When adsorbed H atom on the (111) surface of Rh precovered with 1.9 CF3C(O)CHC(O)CF3 per nm² (1.57 nm² cell, hfac: hexafluoroacetylacetonate) is calculated with rev-vdW-DF2, the shortest adsorbate-to-substrate H–Rh bond distance is 1.83 Å.

We ran ωB97M-V/SMD//B3LYP-D4 on HCl attack on an In(OH)F(H2O)-NHIn(OH)2(H2O) cluster representing InN with In–N bond rupture in aqueous medium (reactants plus 3 explicit H2O, preformed etchant complex conc. 1 M, incoming group attaches to the metal first) (remark: this method missed its lab check; the change with temperature is unreliable; the metal has fewer neighbors than in many solids, so may react far more easily than its film; the metal may hold too few waters; ωB97M-V's barriers on metals are below measured ones; forms with a further bridge, which can be much lower, were left out) and found that its per-bond log10 TST rate (rate in s⁻¹) for 1 M preassociated etchant at T = 80 °C is 2.9.

When I bound to the Ni vacancy in Ni2Al3 (P-3m1) is calculated with PBEsol on rescaled r2SCAN geometries (remark: not checked against measurements; the lowest interstitial has a host atom off its site, which may take a high barrier to reach; in the undisturbed crystal it would dissolve less, bind to vacancies much more strongly and perhaps move faster), the log10 of the vacancy concentration per host atom required to trap 50% of the I at 100 °C is -16.4, the log10 of the vacancy concentration per host atom required to trap 50% of the I at 400 °C is -9.1 and the log10 of the vacancy concentration per host atom required to trap 50% of the I at 800 °C is -5.6.

We ran r2SCAN+rVV10//rev-vdW-DF2 on the Al(CH3)–I bond-breaking step Al(CH3)I* → Al(CH3)* + I* on Al-terminated D023-ZrAl3(110) (remark: this method puts whole depositions too far uphill) and found that its energy of reaction with all species adsorbed separately is -0.29 eV.

When the etch step F(g) → F (on its neighbour Si), with the surface's Si-Si (the named bond) parted (the first reaction of F• near the Si-Si dimer bond of (*Si)2(*SiCl)SiCl) on Si(100)(2×1)-Cl, one Cl atop each dimer atom (lateral cell area of 1.18 nm²) is calculated with RPBE//r2SCAN+rVV10 (remark: r2SCAN+rVV10 missed its lab check on barriers; a barrierless path may exist; a lower path may exist; another bond may react more easily; its electronic state is in doubt; semilocal DFT tends to lower or remove radicals' barriers; the etchant has already bound at the start; the saddle may be that of another motion), the E_a from the initial state of the path is 0.19 eV, the transition state energy with respect to the separated reactants is -2.20 eV and the effective activation energy E_a,eff (largest uphill climb from any state to a later one) is 0.19 eV.

We ran PBEsol on HSE06 geometries on a Mo dopant on an Al site in α-aluminum(III) oxide (R-3c) (charge +2, spin 1/2, about C1 symmetry, nucleus: Al with 6 O at 1.85 to 1.98 Å, 3.57 Å from the atom with the most spin) (remark: the isotropic part lacks core polarization) and found that its ²⁷Al Fermi contact coupling A_iso is 10.6 MHz and its b(²⁷Al) = (A_∥ − A_iso)/2 is 1.12 MHz.

When the reaction O-B(OEt)2* + H2O → O-B(OH)(OEt)* + EtOH (co-reactant's ligand exchange; following O-H* + B(OEt)3 → O-B(OEt)2* + EtOH; the grafted B is bonded to one O of the surface) on α-cristobalite SiO2(101) slab with 4.9 single Si–OH groups per square nanometer of surface (periodic cell with a 1.63 nm² cross section) is calculated with r2SCAN+rVV10, the highest occupied level of the slab relative to the vacuum level before the reaction is -7.28 eV, the vacuum-aligned lowest empty level of the slab before the surface reaction is -1.29 eV and the transition-state shift in the cell's outward dipole with respect to the surface before the reaction step is 0.09 e Å.

When self-trapped holes (a peroxide at charge +2) in amorphous InGaZnO4 (cooled at 270 K/ps) (on atoms within a few Å of an O site at the top of the valence band, originally bonded to Zn at 1.94 Å, Zn at 1.99 Å, Zn at 2.00 Å, In at 2.22 Å) is calculated with HISS (remark: a learned potential made the glass; not checked against measurements, and a related check on crystals missed; a single hole may be bound too weakly; one site in one model; includes a lasting rearrangement of the glass), the effective U parameter (correlation energy) is -0.55 eV.

When AlH2(hfac)* → AlH2* + hfac* on the Cu(111) surface (hfac: hexafluoroacetylacetonate) is calculated with harmonic transition-state theory on optB88-vdW//rev-vdW-DF2 (remark: the same calculation in rev-vdW-DF2 missed its lab check on barriers; DFT didn't follow the whole path), the log10 of the site-normalized backward rate constant in s⁻¹ at unit coverages, 300 °C is 12.4 and the log10 of the probability of reaction per surface impingement from the gas at 300 °C is -7.0.

When an N vacancy with added Cl near the Si2N2O/Si(001) interface (0.2 Å from interface 1 on the Si side) is calculated with HSE06 (remark: one site in one model; the defect moves or rebonds away from this site; not checked against measurements), the energy released on binding a free Cl atom, with the defect in charge state +1 both before and after is 1.98 eV, the Cl detachment energy to a free atom (electron chemical potential at the Si valence band top, positive if bound) is 2.24 eV and the dissociation energy to release a free Cl atom with the Fermi level at midgap of Si (positive if bound) is 1.98 eV.

When a Mo dopant on a Ga site in gallium mononitride (charge +2, spin 1/2, about Cs symmetry, nucleus: Ga with 4 N at 1.92 to 2.01 Å, 3.26 Å from the atom with the most spin, mean of 2 alike) is calculated with DD-PBE0 on HSE06 geometries (remark: the isotropic part lacks core polarization), the ⁶⁹Ga isotropic hyperfine coupling is 70.2 MHz and the axial hyperfine coupling constant b of ⁶⁹Ga (with A∥ = a + 2b) is 5.12 MHz.

We ran r2SCAN+rVV10 on a single B atom on free-standing single-layer 1H-WS2 with a monovacancy in the upper S plane (where it settles when brought in from above) and found that its z coordinate above the sheet's mid-plane is 0.92 Å, its q_Bader(B) is -0.37 e, its local moment of B in the PAW sphere is 0.06 Bohr magnetons, its minimum B(guest)–W(sheet) distance is 2.08 Å, its largest atomic shift in the 2D host lattice is 0.16 Å and its net magnetic moment is 1 Bohr magnetons.

When interstitial Ag in amorphous ZrB2 (relaxed from the largest voids, site-averaged) is calculated with r2SCAN (remark: a learned potential made the glass), the Bader partial charge of silver at rest, not at the saddle point is -0.55 e, the volume enclosed by the zero-flux surfaces around Ag at its equilibrium site is 17.9 Å3, the on-site magnetic moment of silver in its relaxed configuration is 0 Bohr magnetons and the equilibrium distance between Ag and the closest atom is 2.25 Å.

When Si3H8_ads + Br_ads → SiH3SiH2SiH2_ads + HBr_ads on mixed Si/Ti-terminated C54-TiSi2(131) (a < b < c) is calculated with RPBE//rev-vdW-DF2 (remark: not checked against measurements; a bond is so stretched that an adsorbate may be little more than its pieces), the energy of reaction with all species adsorbed separately is 0.91 eV.

We ran r2SCAN on a defect pair of an O vacancy and a C dopant on an O site in monoclinic hafnium(IV) oxide (P21/c) (first O site 4-coordinate by Hf, mean 2.20 Å, second O site 3-coordinate by Hf, mean 2.08 Å, spin-only moments 1 μB (charge +1) and 0 μB (charge 0)) (remark: one charge is never the lowest (negative U); such energies were too low in their lab check) and found that its vertical emission energy for radiative electron capture at charge state +1 is 1.98 eV and its vertical excitation energy from the defect level to the CBM, initial charge state 0 is 3.90 eV.

We ran r2SCAN ΔSCF on an O atom (neighbours Ga at 1.81 Å (which has 4 O), Ga at 2.01 Å (4 O), In at 2.11 Å (4 O); 2.4 Å from the defect) at interstitial H (charge -1; as H on metal; nearest metals Ga at 1.6 Å, In at 2.2 Å, Zn at 2.6 Å, Zn at 2.7 Å and Ga at 3.6 Å) in amorphous mixed oxide of indium, gallium and zinc in the atomic proportions 1:1:2 (remark: not checked against measurements; a learned potential made the glass; usually not the lowest form at this charge; includes a lasting rearrangement of the glass; without the cell's charged background, about 0.2 eV higher per unit of positive charge) and found that its O 1s XPS binding energy shift vs. the mean over O atoms in the defect-free film is 0.00 eV.

We ran LDA on r2SCAN+rVV10 geometries on a freestanding Hf0.5Zr0.5O2 membrane with (011) faces and 8 cation layers, derived from the polar oIII polymorph (Pca2_1) (alternating hafnium and zirconium planes, polar along c, oxygen atoms added in peroxide form, 3 for every 37 Å² of each face) (remark: not checked against measurements) and found that its energy of the parent bulk crystal relative to the bulk monoclinic (P21/c) phase is 43.3 meV per cation and its vacuum-level shift on going from the negatively to the positively polarised face is -1.06 eV.

We ran binary-encounter-Bethe (BEB) theory on G0W0 levels//ωB97X-D3(BJ) on gaseous GaMe2(OAc) (name: (acetato)dimethylgallium) (remark: not checked against measurements) and found that its total ionization cross section at an incident electron energy of 12 eV is 0.377 Å², its total ionization cross section at an incident electron energy of 15 eV is 1.72 Å², its total ionization cross section at an incident electron energy of 20 eV is 5.38 Å², its total ionization cross section at an incident electron energy of 30 eV is 10.9 Å², its total ionization cross section at an incident electron energy of 50 eV is 15.7 Å² and its total ionization cross section at an incident electron energy of 70 eV is 17.0 Å².

We ran rev-vdW-DF2 on gaseous TiC14H34N4O3, the monomer of Ti2(C7H17N2O)4O2 (C7H17N2O has SMILES CN(C)CC([O-])CN(C)C) (from the solid, SG C2/c, 2 formula units in the primitive cell, crystallographic disorder modelled as ordered) and found that its magnitude of the molecular dipole is 2.80 D.

When a Ga atom (neighbours O at 1.81, 1.82, 1.82 and 2.01 Å; nearest metal In at 2.85 Å; 2.9 Å from the defect) at an O vacancy (charge +2; the missing O was bonded to 1 In, 2 Ga and 1 Zn; nearest metals Zn at 2.4 Å, Ga at 2.5 Å, In at 2.8 Å, Ga at 2.9 Å and Ga at 3.5 Å) in amorphous In-Ga-Zn oxide (In:Ga:Zn = 3:2:1) is calculated with r2SCAN ΔSCF (remark: not checked against measurements; a learned potential made the glass; without the cell's charged background, about 0.2 eV higher per unit of positive charge), the Ga 2p XPS binding energy shift vs. the mean over Ga atoms in the defect-free film is 0.55 eV.

When perovskite BaTiO3 with 1 Al for Ti and 1 interstitial H in 8 formula units (lowest arrangement found, stress-free, space group P1, pseudocubic axes a ≤ b ≤ c, single domain at 0 K and fixed strain) is calculated with r2SCAN+rVV10 with PBEsol's Born charges and ε∞ (remark: this method missed its lab check; the cell is polar, so this may be a frozen ferroelectric's response), the lowest principal value of the static dielectric constant κ is 31.2, the middle principal value of the diagonalised static permittivity tensor is 53.9 and the maximum principal static relative permittivity is 220.

When bond scission in TaCl5* yielding TaCl4* + Cl* on Al-terminated Al3Ta(110) after adsorption of an additional 17.2 Al atoms nm⁻² (simulation cell of 1.4 nm² in the surface plane) is calculated with rev-vdW-DF2 (remark: this method missed its lab check on clean surfaces' barriers; no saddle was found on the path), the apparent activation energy along the proposed path, relative to the reactant in the gas phase is -0.88 eV and the E_max(covered) − E_max(clean) along the proposed path, each referenced to the gas is 1.13 eV.

We ran r2SCAN+rVV10 on the reaction Al-O + HBr → Al-Br + H-O of one molecule with one Al-O bond in amorphous-phase Al2SiO5 (single representative site, originally r(Al–O) = 1.81 Å, 4 O on the target Al, 3 Al on the leaving O, angles to the bond 110°/115°, molecule alongside prior to reaction) (remark: a learned potential made the glass) and found that its Al–O distance for the scissile bond (attacked to departing atom) is 1.82 Å, its internuclear distance r between the attacked aluminum and the bromine of the attacking molecule is 4.38 Å, its r(Br_mol···H_transferred) is 1.42 Å and its interatomic distance between the departing O and the migrating H is 3.80 Å.

We ran r2SCAN-D4/SMD//B3LYP-D4 on the aqueous cleavage of the Ga-O bond of Ga(OH)F(H2O)-OGa(OH)2(H2O) (a cluster model of Ga2O3) by acid hydrolysis with H3O⁺ (3 further explicit waters, etchant at 1 mol/L, hydrolysis) (remark: this method missed its lab check; includes the metal's uptake of water; the metal may hold too few waters; forms with a further bridge, which can be much lower, were left out) and found that its ΔG_RC relative to isolated reactants (T = 25 °C) is -43.5 kJ/mol, its Gibbs free energy of activation for Ga–O bond cleavage at 25 °C relative to the separated reactants is 5.3 kJ/mol and its G(product complex) − G(separated reactants) at 25 °C is -34.1 kJ/mol.